Computed values

formula	case	functional	remark	energy of the heaped or upright form relative to the flat-lying form [eV]
4-atom Pt nucleus on a Rh(111) substrate	adsorbed without reacting with the surface	DFT (PBEsol)	the same calculation in r2SCAN+rVV10 missed its lab check; a larger cell may hold a lower, longer shape	1.01